trigonal Ni2Cu intermetallic (space group No. 164), (0001) in-plane biaxial strain of -1.5% by revTPSS => density of states within about 0.2 eV of the Fermi level 1.171 states/eV per atom, mean Fermi velocity 2.839 10⁵ m/s, spin polarisation near the Fermi level -66.94 %, largest spin moment on one atom 0.479 μB, energy relative to the unstrained cell 8.381 meV/atom, mean in-plane stress, positive in tension -7.683 GPa
orthorhombic Ti5Al intermetallic (space group No. 65) by GGA-PBEsol (remark: doubtful: the average over energy may be far from the value at the Fermi level itself, and can even change the other way) => density of states within about 0.2 eV of the Fermi level 1.260 states/eV per atom
hexagonal La2Cu2PbSn intermetallic (space group No. 187), (0001) in-plane biaxial strain of +0.8% by LDA => density of states within about 0.2 eV of the Fermi level 0.308 states/eV per atom, energy relative to the unstrained cell 1.420 meV/atom, mean in-plane stress, positive in tension 1.126 GPa
MgCo2 (space group Fd-3m), spins up-up-down-down by r²SCAN => density of states within about 0.2 eV of the Fermi level 1.270 states/eV per atom, largest spin moment on one atom 1.176 μB